Calculated properties

| Formula | Symmetry | System | Functional | Remark | Result |
|---|---|---|---|---|---|
| InMnTi₂ | P4/mmm | - | DFT-PBEsol | - | elastic Debye temperature 366.5 K |
| RuFrF₆ | R3̄m | - | HISS | - | theoretical band gap 4.99 eV |
| PtZr₃N | Cmcm | - | PET-OMAD-S (machine-learned potential) | - | lowest optical phonon at the zone centre (negative if imaginary) 80.73 cm⁻¹ |
| Rh₅Ru₃ | Pmm2 | - | PBEsol+DMFT | - | largest lasting moment of a d shell in the paramagnet 0.144 μB; largest instantaneous moment of a d shell 1.617 μB; mass enhancement of the quasiparticles 1.219 |
| ZrSnS3Se | Pmn21 | In substituting for Sn, 1 in 4 | r2SCAN+D3(BJ) | - | substitution energy 0.38 eV |
| (010) IrTe₅ surface | C2/m | 4.1-Å-thick slab | DFT (LDA) | doubtful | density of states within about 0.2 eV of the Fermi level 0.333 states/eV per atom |
| MgMn2Zn3Se6 | P-62m | - | PBEsol+DMFT | - | theoretical band gap 0.00 eV |
| ZrGe₂O₆ | C2/c | - | rev-vdW-DF2 | - | theoretical widest gap near the Fermi level 4.084 eV; theoretical gap between filled and empty levels 4.084 eV |